First-principles data

HSE06+SOC run on AlxGa1−xAs (x = 0.125)/Al0.5625Ga0.4375As0.9375Sb0.0625, strained to GaAs (001) finished: conduction-band edge of the second layer above that of the first layer = 0.235 eV, valence-band edge of the first layer above that of the second layer = 0.110 eV, calculated bandgap of the first layer = 1.44 eV, calculated bandgap of the second layer = 1.78 eV